{"formula": "pristine CoSi2(111) terminated by a complete Si–Co–Si triple layer", "case": "Cl atom (in Cl3Ti; bonded to Ti, and to Si of the surface; one of 2 alike) of reacted TiCl4 (split into Cl3Ti (on Co and Si) and Cl (on Co and Si)), coverage 0.91 × 10¹⁴ cm⁻²", "xc": "RPBE ΔSCF on r²SCAN+rVV10 geometries", "remark": "its lab check passed, but had no case like this; other products may be lower", "core-level Cl 2p3/2 binding energy (from the Fermi level, calibrated to one measured line) [eV]": 198.72}
{"formula": "GaAs(110) with coadsorbed OH and H, one on each first-layer Ga and As atom, respectively", "case": "Cl atom (in Cl3Hf; bonded to Hf; Cl-Hf 2.36 Å) of the adsorbed product of the step O-H* + HfCl4 → O-HfCl3* + HCl, coverage 0.74 × 10¹⁴ cm⁻²", "xc": "PBEsol ΔSCF on r²SCAN+rVV10 geometries", "remark": "its lab check passed, but had no case like this; the surface is metastable, as it has a lower form; the product may have lower forms", "core-level Cl 2p3/2 binding energy (from the vacuum level of the adsorbate-free surface, calibrated to one measured line) [eV]": 203.12}
{"formula": "H–Si(100)(2×1) with one Si–H bond per dimer atom", "case": "Cl atom (in Cl2HSi; bonded to Si; one of 2 alike) of the adsorbed product of the step Si-H* + SiHCl3 → Si-SiHCl2* + HCl, coverage 0.85 × 10¹⁴ cm⁻²", "xc": "r²SCAN ΔSCF on r²SCAN+rVV10 geometries", "remark": "its lab check passed, but had no case like this; the product may have lower forms", "core-level Cl 2p3/2 binding energy (from the vacuum level of the adsorbate-free surface, calibrated to one measured line) [eV]": 204.45}
{"formula": "bare Al(111) slab", "case": "Cl atom (in Cl3Hf; bonded to Hf; one of 3 alike) of the adsorbed product of the step HfCl4 → HfCl3* + Cl*, coverage 0.91 × 10¹⁴ cm⁻²", "xc": "PBEsol ΔSCF on r²SCAN+rVV10 geometries", "remark": "its lab check passed, but had no case like this; the product may have lower forms", "core-level Cl 2p3/2 binding energy (from the Fermi level, calibrated to one measured line) [eV]": 198.85}
{"formula": "pristine RuAl (110) facet", "case": "Cl atom (bonded to Al and 2 Ru of the surface) of reacted TaCl5 (split into Cl4Ta (on Al and Ru) and Cl (on Al and Ru)), coverage 1.00 × 10¹⁴ cm⁻²", "xc": "RPBE ΔSCF on r²SCAN+rVV10 geometries", "remark": "its lab check passed, but had no case like this; other products may be lower", "core-level Cl 2p3/2 binding energy (from the Fermi level, calibrated to one measured line) [eV]": 198.93}
{"formula": "amorphous Al2O3 with 7.2 F per nm²", "case": "Cl atom (bonded to Ta; Cl-Ta 2.33 Å) of intact adsorbed TaCl5, coverage 0.90 per nm²", "xc": "PBEsol ΔSCF on r²SCAN+rVV10 geometries", "remark": "its lab check passed, but had no case like this; one small patch, and a learned potential made the glass; the surface is metastable, as it has a lower form; a bond of the surface opens", "core-level Cl 2p3/2 binding energy (from the vacuum level of the adsorbate-free surface, calibrated to one measured line) [eV]": 204.75}
{"formula": "pristine Cu2O (111) facet", "case": "Cl atom (bonded to Cu of the surface) of the adsorbed product of the step HfCl4 → HfCl3* + Cl*, coverage 0.81 × 10¹⁴ cm⁻²", "xc": "HSE06 ΔSCF on r²SCAN+rVV10 geometries", "remark": "its lab check passed, but had no case like this; another termination may be more stable; the surface is metastable, as it has a lower form; the product may have lower forms; less sure, as electrons probably drifted into a level that the hole pulls down", "core-level Cl 2p3/2 binding energy (from the vacuum level of the adsorbate-free surface, calibrated to one measured line) [eV]": 202.32}
{"formula": "bare Ir(111) slab", "case": "Cl atom (bonded to Mo, and to Ir of the surface; Cl-Mo 2.57 Å, Cl-surface Ir 2.38 Å; one of 2 alike) of intact adsorbed MoOCl4, coverage 0.98 × 10¹⁴ cm⁻²", "xc": "r²SCAN ΔSCF on r²SCAN+rVV10 geometries", "remark": "its lab check passed, but had no case like this; partly dissociated, with a bond stretched by over 18%; at best metastable, as a reacted form is lower", "core-level Cl 2p3/2 binding energy (from the Fermi level, calibrated to one measured line) [eV]": 198.01}
{"formula": "bare Ru(0001)", "case": "Cl atom (bonded to W, and to Ru of the surface; one of 2 alike) of intact adsorbed WCl5, coverage 0.99 per nm²", "xc": "PBEsol ΔSCF on r²SCAN+rVV10 geometries", "remark": "its lab check passed, but had no case like this; at best metastable, as a reacted form is lower", "core-level Cl 2p3/2 binding energy (from the Fermi level, calibrated to one measured line) [eV]": 198.95}
{"formula": "bare Mo(110) slab", "case": "Cl atom (bonded to Si) of intact adsorbed SiH2Cl2, coverage 0.89 × 10¹⁴ cm⁻²", "xc": "r²SCAN ΔSCF on r²SCAN+rVV10 geometries", "remark": "its lab check passed, but had no case like this; at best metastable, as a reacted form is lower", "core-level Cl 2p3/2 binding energy (from the Fermi level, calibrated to one measured line) [eV]": 199.13}
{"formula": "bare amorphous InGaZnO4", "case": "Cl atom (in ClH2Si; bonded to Si, and to Zn of the surface) of reacted SiH2Cl2 (split into ClH2Si (on O and Zn) and Cl (on Ga)), coverage 0.86 per nm²", "xc": "HSE06 ΔSCF on r²SCAN+rVV10 geometries", "remark": "its lab check passed, but had no case like this; one small patch, and a learned potential made the glass; other products may be lower", "core-level Cl 2p3/2 binding energy (from the vacuum level of the adsorbate-free surface, calibrated to one measured line) [eV]": 206.20}
{"formula": "hydroxylated (0001) surface of wurtzite ZnO with 5.6 bridging OH groups per nm²", "case": "Cl atom (in Cl3Zr; bonded to Zr, and to Zn of the surface; one of 2 alike) of the adsorbed product of the step O-H* + ZrCl4 → O-ZrCl3* + HCl, coverage 0.92 × 10¹⁴ cm⁻²", "xc": "HSE06 ΔSCF on r²SCAN+rVV10 geometries", "remark": "its lab check passed, but had no case like this; the slab has an unscreened polarization field; the slab's own field lowers the top's lines by roughly 0.2 eV against the substrate's; the product may have lower forms", "core-level Cl 2p3/2 binding energy (from the vacuum level of the adsorbate-free surface, calibrated to one measured line) [eV]": 201.86}
{"formula": "bare Rh(111)", "case": "Cl atom (bonded to 3 Rh of the surface) of reacted NbCl5 (split into Cl4Nb (on Rh) and Cl (on Rh)), coverage 1.01 per nm²", "xc": "PBEsol ΔSCF on r²SCAN+rVV10 geometries", "remark": "its lab check passed, but had no case like this; other products may be lower", "core-level Cl 2p3/2 binding energy (from the Fermi level, calibrated to one measured line) [eV]": 198.73}
{"formula": "NH2/NH-terminated β-Si3N4(0001) with 6.0 NH2 nm⁻² and 6.0 NH nm⁻²", "case": "Cl atom (in Cl4Si2; bonded to Si; Cl-Si 2.11 Å; one of 3 alike) of the adsorbed product of the step N-H* + N-Si(SiCl3)Cl2* → (N)2Si(SiCl3)Cl* + HCl (earlier: Si2Cl6 binds at N-H and loses Cl as HCl; SiCl3 = trichlorosilyl), coverage 0.67 × 10¹⁴ cm⁻²", "xc": "HSE06 ΔSCF on r²SCAN+rVV10 geometries", "remark": "its lab check passed, but had no case like this; the product may have lower forms", "core-level Cl 2p3/2 binding energy (from the vacuum level of the adsorbate-free surface, calibrated to one measured line) [eV]": 203.17}
{"formula": "amorphous SiO2 surface at a coverage of 4.1 OH per nm²", "case": "Cl atom (in Cl4HOSi2; bonded to Si; one of 4 alike) of the adsorbed product of the step O-Si(SiCl3)Cl2* + H2O → O-Si(SiCl3)Cl(OH)* + HCl (earlier: Si2Cl6 binds at O-H and loses Cl as HCl; SiCl3 = trichlorosilyl), coverage 0.69 × 10¹⁴ cm⁻²", "xc": "PBEsol ΔSCF on r²SCAN+rVV10 geometries", "remark": "its lab check passed, but had no case like this; one small patch, and a learned potential made the glass; the surface is metastable, as it has a lower form; the product may have lower forms", "core-level Cl 2p3/2 binding energy (from the vacuum level of the adsorbate-free surface, calibrated to one measured line) [eV]": 205.69}
{"formula": "Si0.5Ge0.5(100)-(2×1):H with one H per dimer atom", "case": "Cl atom (in Cl2HMoO; bonded to Mo; one of 2 alike) of reacted MoO2Cl2 (split into Cl2HMoO (with H from the slab, on Ge) and O (on Si)), coverage 0.82 × 10¹⁴ cm⁻²", "xc": "HSE06 ΔSCF on r²SCAN+rVV10 geometries", "remark": "its lab check passed, but had no case like this; one random arrangement of the alloy; other products may be lower; less sure, as electrons probably drifted into a level that the hole pulls down", "core-level Cl 2p3/2 binding energy (from the vacuum level of the adsorbate-free surface, calibrated to one measured line) [eV]": 203.84}
{"formula": "gaseous aluminium trichloride (AlCl3)", "case": "Cl atom (bonded to Al; one of 3 alike), free molecule", "xc": "HSE06 ΔSCF on r²SCAN+rVV10 geometries", "remark": "its lab check passed, but lacked some of these elements", "core-level Cl 2p3/2 binding energy (from the vacuum level, calibrated to one measured line) [eV]": 206.43, "core-level Cl 2p3/2 binding-energy shift (relative to Cl bonded to H in gaseous HCl) [eV]": -0.96}
{"formula": "bare Pnma-NiSi(010) (shortest cell edge along b)", "case": "Cl atom (bonded to Si; one of 5 alike) of intact adsorbed Si2Cl6, coverage 0.89 × 10¹⁴ cm⁻²", "xc": "r²SCAN ΔSCF on r²SCAN+rVV10 geometries", "remark": "its lab check passed, but had no case like this; the thin slab distorts; the surface is metastable, as it has a lower form; at best metastable, as a reacted form is lower; a charge-transfer final state, so the main line may lie higher", "core-level Cl 2p3/2 binding energy (from the Fermi level, calibrated to one measured line) [eV]": 200.77}
{"formula": "hydroxylated (-111) surface of monoclinic HfO2 with 2.3 terminal and 2.3 bridging OH groups per nm²", "case": "Cl atom (bonded to Zr) of intact adsorbed ZrCl4, coverage 0.76 × 10¹⁴ cm⁻²", "xc": "r²SCAN ΔSCF on r²SCAN+rVV10 geometries", "remark": "its lab check passed, but had no case like this; at best metastable, as a reacted form is lower; a bond of the surface opens", "core-level Cl 2p3/2 binding energy (from the vacuum level of the adsorbate-free surface, calibrated to one measured line) [eV]": 203.34}
{"formula": "gaseous tungsten hexachloride (WCl6)", "case": "Cl atom (bonded to W; one of 6 alike), isolated molecule", "xc": "RPBE ΔSCF on r²SCAN+rVV10 geometries", "remark": "its lab check passed, but lacked some of these elements", "core-level Cl 2p3/2 binding energy (from the vacuum level, calibrated to one measured line) [eV]": 205.58, "core-level Cl 2p3/2 binding-energy shift (relative to Cl bonded to H in gaseous HCl) [eV]": -1.81}
{"formula": "pristine monoclinic ZrO2(-111)", "case": "Cl atom (in Cl3Si; bonded to Si, and to Zr of the surface; one of 2 alike) of reacted SiCl4 (split into Cl3Si (on O and Zr) and Cl (on Zr)), coverage 0.75 × 10¹⁴ cm⁻²", "xc": "PBEsol ΔSCF on r²SCAN+rVV10 geometries", "remark": "its lab check passed, but had no case like this; other products may be lower", "core-level Cl 2p3/2 binding energy (from the vacuum level of the adsorbate-free surface, calibrated to one measured line) [eV]": 205.54}
{"formula": "bare Cu(111) slab", "case": "Cl atom (bonded to Mo, and to Cu of the surface) of intact adsorbed MoO2Cl2, coverage 1.14 × 10¹⁴ cm⁻²", "xc": "PBEsol ΔSCF on r²SCAN+rVV10 geometries", "remark": "its lab check passed, but had no case like this; partly dissociated, with a bond stretched by over 18%; at best metastable, as a reacted form is lower", "core-level Cl 2p3/2 binding energy (from the Fermi level, calibrated to one measured line) [eV]": 198.70}
{"formula": "bare TiN(100)", "case": "Cl atom (in ClH2Si; bonded to Si, and to Ti of the surface) of reacted SiH2Cl2 (split into ClH2Si (on Ti) and Cl (on Ti)), coverage 0.86 per nm²", "xc": "r²SCAN ΔSCF on r²SCAN+rVV10 geometries", "remark": "its lab check passed, but had no case like this; other products may be lower", "core-level Cl 2p3/2 binding energy (from the Fermi level, calibrated to one measured line) [eV]": 199.61}
{"formula": "bare Ta(110) slab", "case": "Cl atom (bonded to 3 Ta of the surface) of reacted HCl (split into Cl (on Ta) and H (on Ta)), coverage 0.81 × 10¹⁴ cm⁻²", "xc": "RPBE ΔSCF on r²SCAN+rVV10 geometries", "remark": "other products may be lower", "core-level Cl 2p3/2 binding energy (from the Fermi level, calibrated to one measured line) [eV]": 199.80}
{"formula": "pristine NiAl (110) facet", "case": "Cl atom (bonded to Al, and to Al of the surface) of intact adsorbed AlMe2Cl, coverage 1.08 × 10¹⁴ cm⁻²", "xc": "PBEsol ΔSCF on r²SCAN+rVV10 geometries", "remark": "its lab check passed, but had no case like this", "core-level Cl 2p3/2 binding energy (from the Fermi level, calibrated to one measured line) [eV]": 198.69}
{"formula": "clean (100) surface of germanium with p(2×2) ordering of buckled dimers", "case": "Cl atom (bonded to Mo, and to Ge of the surface) of intact adsorbed MoO2Cl2, coverage 0.78 × 10¹⁴ cm⁻²", "xc": "HSE06 ΔSCF on r²SCAN+rVV10 geometries", "remark": "its lab check passed, but had no case like this", "core-level Cl 2p3/2 binding energy (from the vacuum level of the adsorbate-free surface, calibrated to one measured line) [eV]": 203.83}
{"formula": "bare anatase TiO2(101)", "case": "Cl atom (in Cl3Hf; bonded to Hf, and to Ti of the surface; one of 2 alike) of the adsorbed product of the step HfCl4 → HfCl3* + Cl*, coverage 0.86 per nm²", "xc": "PBEsol ΔSCF on r²SCAN+rVV10 geometries", "remark": "its lab check passed, but had no case like this; the product may have lower forms", "core-level Cl 2p3/2 binding energy (from the vacuum level of the adsorbate-free surface, calibrated to one measured line) [eV]": 203.75}
{"formula": "bare Co(0001) slab", "case": "Cl atom (in Cl2Si; bonded to Si, and to Co of the surface) of reacted Si2Cl6 (split into Cl3Si2 (on Co) and 3 × Cl (on Co)), coverage 1.19 × 10¹⁴ cm⁻²", "xc": "r²SCAN ΔSCF on r²SCAN+rVV10 geometries", "remark": "its lab check passed, but had no case like this; other products may be lower", "core-level Cl 2p3/2 binding energy (from the Fermi level, calibrated to one measured line) [eV]": 198.91}
{"formula": "clean c-TaN(100) with a distorted structure", "case": "Cl atom (bonded to Ta of the surface) of reacted ClF3 (split into Cl (on Ta) and 3 × F (on Ta)), coverage 0.65 × 10¹⁴ cm⁻²", "xc": "r²SCAN ΔSCF on r²SCAN+rVV10 geometries", "remark": "its lab check passed, but had no case like this; the thin slab distorts; the surface is metastable, as it has a lower form; the slab is probably too thin, so it may be 0.4 eV off; other products may be lower", "core-level Cl 2p3/2 binding energy (from the Fermi level, calibrated to one measured line) [eV]": 198.30}
{"formula": "hydroxylated hexagonal La2O3(0001) surface at a coverage of 10.0 OH nm⁻²", "case": "Cl atom (in ClMoO2; bonded to Mo) of the adsorbed product of the step O-H* + MoO2Cl2 → O-MoO2Cl* + HCl, coverage 0.83 × 10¹⁴ cm⁻²", "xc": "PBEsol ΔSCF on r²SCAN+rVV10 geometries", "remark": "its lab check passed, but had no case like this; one of several forms of this termination; the surface is metastable, as it has a lower form; the product may have lower forms; a little less sure, as it converged slowly", "core-level Cl 2p3/2 binding energy (from the vacuum level of the adsorbate-free surface, calibrated to one measured line) [eV]": 202.36}